Simulation summary

optB86b-vdW run on trigonal SrTi2Si2 (space group No. 164) finished: net magnetic moment μ = 0.33 μB per atom
PBE+D3(BJ) run on hexagonal WSSe (space group No. 187), -0.8% biaxial strain in the (0001) plane finished: perpendicular strain ε⊥ along the (0001) normal = 0.297 %
PET-OMat-S (machine-learned potential) run on rhombohedral Hg5S3SeTe (space group No. 160) (remark: without LO-TO splitting) finished: top zone-centre optical mode = 253 cm⁻¹
PBEsol+D3(BJ) run on SbBP2 (space group P3m1) finished: density of electronic states g(E) within roughly 0.4 eV on either side of the Fermi level = 0.223 states/eV per atom
DFT-PBE run on Pb3ZrTi2O9 (space group P-3m1) finished: theoretical lowest direct bandgap = 2.254 eV
DFT-PBE run on tetragonal ScPO4 (space group No. 82), +2.4% biaxial strain in the (001) plane, other dimensions held (remark: without LO-TO splitting) finished: top zone-centre optical mode = 1001 cm⁻¹
PBEsol+D3(BJ) run on monoclinic GaAlAs2 (space group No. 8), +2% biaxial strain in the (001) plane finished: theoretical lowest direct bandgap = 0.606 eV
DFT-PBE run on orthorhombic InGaTe2 (space group No. 23), +1% uniaxial strain along [100] finished: cell parameter a = 7.055 Å, b-axis length = 8.348 Å, lattice parameter c = 8.440 Å, mass density = 5.876 g/cm³, avg. NN distance rNN = 2.912 Å, shortest Ga–neighbor distance in the first coordination shell = 2.692 Å
MACE-MPA-0 (machine-learned potential) run on K2CoTiO4 (space group Pmm2) (remark: without LO-TO splitting) finished: top zone-centre optical mode = 605 cm⁻¹
PBE+U run on orthorhombic Li2VOF4 (space group No. 63) finished: largest on-site spin moment = 1.030 μ_B
HSE06@PBE run on monoclinic Ga3AlAs4 (space group No. 8), +4.5% uniaxial strain along [001], other dimensions held finished: theoretical lowest direct bandgap = 0.990 eV [observed: Ga0.75Al0.25As (alloy, F-43m): band gap 1.81 eV (film, 300 K, direct, reflectivity)]
DFT-PBE run on CdHgBr4, nanosheet finished: theoretical energy band gap = 2.17 eV